{"compound": "NbAuLi", "space_group": "Cmme", "method": "r2SCAN", "lowest optical phonon at the zone centre (negative if imaginary) [cm⁻¹]": 39.34}
{"compound": "orthorhombic AlHf5", "space_group": "Cmmm, No. 65", "method": "PBEsol", "remark": "without LO-TO splitting", "highest zone-center phonon [cm-1]": 252}
{"compound": "Hf2Al", "space_group": "P63/mmc", "method": "MS0", "volume [Å³/atom]": 19.4}
{"compound": "tetragonal PdMn2Sc3", "space_group": "P4/mmm, No. 123", "method": "BLYP", "remark": "doubtful", "volume [Å³/atom]": 18.2}
{"compound": "tetragonal CuPtNb2", "space_group": "I4/mmm, No. 139", "method": "PET-OMat-S (machine-learned potential)", "lowest optical phonon at the zone centre (negative if imaginary) [cm⁻¹]": 119.7}
{"compound": "trigonal Al3AsSb2", "space_group": "P3m1, No. 156", "method": "PET-OMat-S (machine-learned potential)", "remark": "without LO-TO splitting", "highest zone-center phonon [cm-1]": 347}
{"compound": "orthorhombic GaInFeMn", "space_group": "Pmmm, No. 47", "method": "HISS", "remark": "doubtful", "volume [Å³/atom]": 16.8}
{"compound": "rhombohedral BiScSb2Te6", "space_group": "R3m, No. 160", "method": "r2SCAN+rVV10", "theoretical band gap [eV]": 0.67}
{"compound": "tetragonal ordered PdIn0.5Ga0.5", "space_group": "P4/mmm, No. 123", "method": "LAK", "formation energy [eV/atom]": -0.50}
{"compound": "hexagonal Au3Ta", "space_group": "P6_3/mmc, No. 194", "method": "r2SCAN", "formation energy [eV/atom]": 0.08}
{"compound": "monoclinic RuHCl6", "space_group": "C2/m, No. 12", "system": "at p = 2 GPa", "method": "HSE06", "largest spin moment on one atom [μB]": 1.832}
{"compound": "tetragonal ordered Sn0.25Ge0.5Si0.25S2", "space_group": "P-4, No. 81", "method": "AM05", "remark": "doubtful: it includes the strain energy of another functional's geometry", "formation energy [eV/atom]": -0.36}
{"compound": "tetragonal W2B (tungsten hemiboride)", "space_group": "I4/mcm, No. 140", "system": "under uniaxial strain of +3% in the [100] direction", "method": "r2SCAN", "remark": "without LO-TO splitting", "highest zone-center phonon [cm-1]": 583}
{"compound": "ZrTiTa2Si2", "space_group": "I4mm", "method": "r2SCAN", "remark": "doubtful: the cell and its end members may not have kept one structure", "energy of mixing from ZrTaSi and TiTaSi in the I4/mmm structure [meV/atom]": 16.71}
{"compound": "hexagonal ordered Si0.5Sn0.5", "space_group": "P-6m2, No. 187", "system": "at p = 1.5 GPa", "method": "HSE06", "theoretical smallest direct gap [eV]": 0.747}
{"compound": "orthorhombic NiRhCa", "space_group": "Imma, No. 74", "method": "r2SCAN", "formation energy [eV/atom]": -0.33}